First-principles data

Task: estimate the rev-vdW-DF2//r2SCAN+rVV10 result for the reaction MoOF4 → MoOF3* + F* at a full inhibitor layer of bis(dimethylamino)dimethylsilane (bound by SiMe2(NMe2)2 + H* → SiC4H12N* + C2H7N; 2.1 per nm²) on non-crystalline SiO2 with 4.1 surface OH groups per square nanometer (A = 1.45 nm² per cell) (remark: not checked against measurements; from a constrained structure, not a true saddle; one patch of a glass that a learned potential made; the slab has a lower form).
Answer: ETS relative to the separated reactants 0.86 eV, activation barrier relative to the adsorbed state 1.77 eV and ΔETS, inhibited minus uninhibited surface, each at its best site 0.92 eV